Simulation summary

bare copper(111), reaction Ru(tmm)(CO)3 → Ru(tmm)(CO)2* + CO* (Ru(tmm)(CO)3 = tricarbonyl(trimethylenemethane)ruthenium) at a full inhibitor layer of isopropanol (bound by iPrOH → C3H7O* + ½ H2; 3.4 per nm²), in-plane cell area 1.48 nm² by optB88-vdW//r2SCAN+rVV10 (remark: not checked against measurements; the inhibitors move aside, over an unknown barrier; the top may be a constrained point on the way into the layer) -> transition-state energy (relative to the separated reactants) 0.79 eV, shift of the transition-state energy by the inhibitor (inhibited less uninhibited surface, each at its best site) 0.83 eV
methylated amorphous SiO2 (a model of SiOCH), with 2.8 Si-CH3 and 1.4 OH per nm², carrying the product of O-H* + Mo(NMe2)4 → O-Mo(NMe2)3* + HNMe2, reaction Mo(NMe2)3* + H2 → MoH(NMe2)2* + HNMe2, in-plane cell area 1.45 nm² by HSE06-D3(BJ)//r2SCAN+rVV10 (remark: not checked against measurements; a bond of the adsorbed molecule is much longer than in the gas; one patch of a glass that a learned potential made; the reference surface isn't in its lowest form; the reference surface relaxed to a lower form; the slab may have a lower form) -> activation barrier (from the adsorbed state) 1.03 eV
Si0.5Ge0.5(100)(2×1) at 1 ML H coverage (one H on each dimer atom), reaction Ge-H* + MoCl5 → Ge-Cl* + MoHCl4, 10 Pa gas pressure, 1.22 nm² cell by transition-state theory on r2SCAN+rVV10 (remark: this method missed its lab check on sticking probabilities; one random arrangement of the alloy; with estimated vibrations) -> log10 of the net rate per site in s⁻¹, ignoring competing reactions (150 °C) 1.0, log10 of the net rate per site in s⁻¹, ignoring competing reactions (250 °C) 0.7, log10 of the net rate per site in s⁻¹, ignoring competing reactions (350 °C) 0.5, log10 of the net rate per site in s⁻¹, ignoring competing reactions (450 °C) 0.4
bare W(110), reaction [C8H17O3P]H* + Hf(NMe2)4 → [C8H17O3P]Hf(NMe2)3* + HNMe2 (Hf(NMe2)4 = tetrakis(dimethylamido)hafnium) at a full inhibitor layer of octylphosphonic acid (bound by OctPO3H2 → PC8H18O3* + ½ H2; 5.4 per nm²), less one molecule per cell,, 1.48 nm² cell, gas at 10 Pa by transition-state theory on rev-vdW-DF2//r2SCAN+rVV10 (remark: not checked against measurements; from a constrained structure, not a true saddle; the final products' energy is unknown; the reference layer relaxed to a lower form; with estimated vibrations) -> log10 of the net rate per site in s⁻¹, ignoring competing reactions (150 °C) -73.2, log10 of the net rate per site in s⁻¹, ignoring competing reactions (250 °C) -60.5, log10 of the net rate per site in s⁻¹, ignoring competing reactions (350 °C) -51.8
Si(100)-(2×1):H with one H per dimer atom, reaction Si-H* + SnCl4 → Si-SnCl3* + HCl, 10 Pa gas pressure, 1.18 nm² cell by transition-state theory on HSE06-D3(BJ)//r2SCAN+rVV10 (remark: r2SCAN+rVV10 missed its lab check on sticking probabilities; an approximate top, which may be no true saddle) -> log10 of the net rate per site in s⁻¹, ignoring competing reactions (150 °C) -7.4, log10 of the net rate per site in s⁻¹, ignoring competing reactions (250 °C) -5.8, log10 of the net rate per site in s⁻¹, ignoring competing reactions (350 °C) -4.8, log10 of the net rate per site in s⁻¹, ignoring competing reactions (450 °C) -4.0
pristine p(2×2) Si(100) with tilted dimers versus an amorphous HfO2 surface with a coverage of 6.7 OH per nm², initial uptake of B2H6 with no inhibitor, precursor pressure of 10 Pa by transition-state theory on r2SCAN+rVV10 (no better than guessing on published processes) (remark: this method missed its lab check on sticking probabilities; first steps on ideal surfaces, not a film's selectivity; one patch of a glass that a learned potential made; this approach missed its lab check on selectivity; uptake on HfO2 may be too low; uptake on bare Si may be too low) -> log10 of the uptake rate on bare Si over that on HfO2 (400 °C) 3.6
bare cobalt(0001), reaction Hf(MeCp)2Me2 → Hf(MeCp)2Me* + Me* (Hf(MeCp)2Me2 = dimethylbis(methylcyclopentadienyl)hafnium), in-plane cell area 1.47 nm² by RPBE//r2SCAN+rVV10 (remark: not checked against measurements) -> reaction energy (from the separated reactants to the adsorbed products, with the surface annealed) 1.16 eV
clean c-TaN(100), distorted, reaction HfCp2Cl2 → Hf(C5H5)Cl2* + C5H5* (HfCp2Cl2 = dichlorobis(cyclopentadienyl)hafnium), in-plane cell area 1.54 nm² by RPBE//r2SCAN+rVV10 (remark: r2SCAN+rVV10 missed its lab check on barriers; a higher saddle may lie on the way; a structure isn't fully relaxed; its electronic state is in doubt; the ideal slab's distortion is peculiar to this cell; the saddle covers only part of the step) -> activation barrier (from the adsorbed state) 0.40 eV, transition-state energy (relative to the separated reactants) 0.33 eV
bare ruthenium(0001), bis(ethylcyclopentadienyl)ruthenium adsorbed on a full inhibitor layer of pinacolborane (bound by HBpin → BC6H12O2* + ½ H2; 2.5 per nm²), less one molecule per cell,, 10 Pa gas pressure, 1.57 nm² cell by transition-state theory on rev-vdW-DF2//r2SCAN+rVV10 (remark: not checked against measurements; with estimated vibrations) -> log10 of the equilibrium fractional coverage by the intact molecule, ignoring reactions (250 °C) -9.6
clean TiN(100) surface, MoO2Cl2 adsorbed on a full inhibitor layer of butylamine (bound by BuNH2 → C4H10N* + ½ H2; 5.6 per nm²), less one molecule per cell,, 10 Pa gas pressure, 1.78 nm² cell by transition-state theory on r2SCAN+rVV10 (remark: not checked against measurements; with estimated vibrations) -> log10 of the equilibrium fractional coverage by the intact molecule, ignoring reactions (400 °C) 0.0
amorphous Si3N4 surface with 4.3 NH2 nm⁻² and 4.3 NH nm⁻², reaction N-H* + Cu(dmap)2 → N-Cu(dmap)* + Hdmap (Cu(dmap)2 = bis(1-dimethylamino-2-propoxo)copper), in-plane cell area 2.33 nm² by r2SCAN+rVV10 (remark: its edge-sharing tetrahedra may be unusually reactive; one patch of a glass that a learned potential made; the slab has a lower form) -> length of the new Cu-N bond in the product 1.88 Å
AlN(0001), with NH2 on three in four of the top Al atoms and NH3 on the rest, carrying the product of N-H* + Mo(NMe2)4 → N-Mo(NMe2)3* + HNMe2, reaction Mo(NMe2)3* + H2 → MoH(NMe2)2* + HNMe2, in-plane cell area 1.00 nm² by r2SCAN+rVV10 (remark: not checked against measurements; the gaseous product is hardly bound there; the polar slab has an unscreened field; the precursor's own reaction is doubtful; the reference surface relaxed to a lower form) -> reaction energy (from the separated reactants to the adsorbed products) 0.55 eV
amorphous WO3 with 4.1 OH per nm² (a model of tungsten's native oxide), tricarbonyl(cycloheptatriene)molybdenum adsorbed, 1.46 nm² cell by optB88-vdW//r2SCAN+rVV10 (remark: not checked against measurements; one patch of a glass that a learned potential made) -> molecular adsorption energy (negative if bound) -1.05 eV
amorphous HfO2 slab terminated by 6.7 F per nm², reaction Hf(NMe2)4 → Hf(NMe2)3* + NMe2* (Hf(NMe2)4 = tetrakis(dimethylamido)hafnium), in-plane cell area 1.19 nm² by optB88-vdW//r2SCAN+rVV10 (remark: r2SCAN+rVV10 missed its lab check on barriers; a lower path may exist; one patch of a glass that a learned potential made; the saddle may be that of another motion; the slab has a lower form) -> activation barrier (from the adsorbed state) 1.25 eV, transition-state energy (relative to the separated reactants) -1.50 eV
amorphous MoO3, OH coverage 4.1 nm⁻² (native MoOx model), reaction O-H* + Ru(tmm)(CO)3 → O-Ru(CO)3(tmm·H)* (Ru(tmm)(CO)3 = tricarbonyl(trimethylenemethane)ruthenium) at a full inhibitor layer of ethanol (bound by EtOH + OH* → C2H5O* + H2O; 3.4 per nm²), 10 Pa gas pressure, 1.46 nm² cell by transition-state theory on optB88-vdW//r2SCAN+rVV10 (remark: not checked against measurements; from a constrained structure, not a true saddle; one patch of a glass that a learned potential made; with estimated vibrations) -> Arrhenius activation energy of the reaction from the adsorbed state (250 °C) 0.72 eV, log10 of the rate constant of the reaction from the adsorbed state in s⁻¹ (250 °C) 6.3, log10 of the reverse rate constant in s⁻¹ (250 °C) 2.1, log10 of the forward rate per site in s⁻¹, ignoring the reverse reaction (250 °C) 0.9
bare molybdenum(110), reaction Ru(acac)2(CO)2 → Ru(acac)(CO)2* + acac* (Ru(acac)2(CO)2 = bis(acetylacetonato)dicarbonylruthenium), in-plane cell area 1.54 nm² by rev-vdW-DF2//r2SCAN+rVV10 (remark: not checked against measurements; a structure isn't fully relaxed) -> reaction energy (from the separated reactants to the adsorbed products) -5.71 eV